{"formula": "reaction cyclo[CCCHCHCHCH]* → CCHCHCHCHC* on Si-terminated C54-TiSi2(111)", "xc": "rev-vdW-DF2", "remark": "not checked against measurements", "reaction energy (each species adsorbed separately) [eV]": 0.92}
{"formula": "am-In2O3", "case": "O atom (bonded to 3 In; to 4 In without the defect; 3.60 Å from the defect) at interstitial H (charge -1; as H on metal; nearest metals In at 1.8 Å, In at 2.2 Å, In at 2.8 Å, In at 3.4 Å and In at 3.5 Å)", "xc": "HSE06 on r²SCAN geometries", "remark": "such values missed their lab check; a learned potential made the glass; usually not the lowest form at this charge; the sign means little, as η is near 1", "quadrupole coupling C_Q of ¹⁷O [MHz]": 3.87}
{"formula": "bond cleavage in gaseous TaH4⁻ yielding TaH3⁻ and a neutral H atom", "xc": "ωB97M-V//ωB97X-D3(BJ)", "remark": "not checked against measurements", "dissociation energy at 0 K [eV]": 3.49}
{"formula": "a free-standing (111) film of 5 cation layers cut from polar orthorhombic (Pca21) Hf0.5Zr0.5O2", "case": "polar axis c, Hf and Zr in alternate planes, with 1 × (O replaced by 2 F) on each face per 45 Å² cell", "xc": "r²SCAN on r²SCAN+rVV10 geometries", "remark": "not checked against measurements", "energy of the crystal that it was cut from relative to the bulk monoclinic (P21/c) phase [meV per cation]": 54.6, "vacuum level at the polarization's positive face minus that at its negative face [eV]": -1.49}
{"formula": "elementary step NH3* + F* → NH2* + HF* on W(110)", "xc": "r²SCAN+rVV10//rev-vdW-DF2", "remark": "not checked against measurements", "reaction energy (each species adsorbed separately) [eV]": 0.81}
{"formula": "pseudomorphic palladium on silver (100)", "xc": "RPBE", "remark": "the same calculation in r2SCAN+rVV10 missed its lab check on wetting; this method wrongly makes the bulk metal magnetic", "energy per atom to add monolayer 1 from the unstrained bulk metal (negative if it wets) [eV]": 0.27, "energy per atom to add monolayer 2 from the unstrained bulk metal [eV]": 0.07, "energy per atom to add monolayer 3 from the unstrained bulk metal [eV]": 0.02, "change in surface energy from the first monolayer, against the bulk metal [J/m²]": 0.49}
{"formula": "gas-phase dissociative ionization e⁻ + BMe3(AsH3) → BMe2(AsH3)⁺ + CH3 + 2 e⁻", "xc": "ωB97M-V//ωB97X-D3(BJ)", "remark": "not checked against measurements", "thermochemical threshold energy at 0 K [eV]": 9.37}
{"formula": "gas-phase reaction Ta(OEt)5 + H2O → Ta(OH)(OEt)4 + EtOH", "xc": "CCSD(T)//PBE0-D3(BJ)", "remark": "not checked against measurements", "reaction enthalpy at 298 K [kJ/mol]": 16.3}
{"formula": "(2×1)-reconstructed Si0.5Ge0.5(100) surface with every dimer atom capped by a single Cl", "case": "recoil ejection of GeCl from the surface, kick 25° from the outward normal at a random open azimuth to the group GeCl as a whole, which has 2 Ge-Ge and 1 Ge-Si bonds to the surface and whose Ge lies 2.05 Å below the highest atom, 1.22 nm² cell at 0 K, one trajectory after a recoil of 7.157 eV", "xc": "r²SCAN molecular dynamics", "gain in potential energy (at 184.56 fs) [eV]": 5.21, "gain in potential energy (at 228.28 fs) [eV]": 5.28, "gain in potential energy (at 272 fs) [eV]": 5.34, "gain in potential energy (at 315.72 fs) [eV]": 5.37}
{"formula": "reaction NiCl* → Ni* + Cl* on Al/Ni-terminated NiAl(110) precovered with 6.4 CH per nm²", "case": "surface cell area 0.94 nm²", "xc": "harmonic transition-state theory on RPBE//rev-vdW-DF2", "remark": "the layer rearranges into a lower form than its reference; the surface itself rearranges; the layer has a lower arrangement that the search missed; counts from the reactant's rearranged layer", "log10 of the backward rate constant in s⁻¹ (300 °C, per site at unit coverages)": 7.1}
{"formula": "HfO2/SiO2 bilayer on (001)-oriented Si0.75Ge0.25 epitaxially strained to the Si lattice", "case": "mean line of the regular Si atoms inside the amorphous SiO2 on the channel's upper face in a stack", "xc": "PBEsol on HSE06 geometries", "remark": "one small model of the interface; the alloy is an ordered stand-in; the frozen core made Si's shifts 12% too large in test molecules", "standard deviation over atoms of the initial-state Si 2p shift [eV]": 0.21}
{"formula": "gaseous c-C4F7", "case": "name: heptafluorocyclobutyl radical", "xc": "binary-encounter-Bethe (BEB) theory on Hartree-Fock orbitals with an ωB97M-V threshold", "remark": "not checked against measurements", "total electron-impact ionization cross section at 100 eV [Å²]": 11.3, "total electron-impact ionization cross section at 200 eV [Å²]": 10.8, "total electron-impact ionization cross section at 500 eV [Å²]": 7.29, "total electron-impact ionization cross section at 1000 eV [Å²]": 4.69}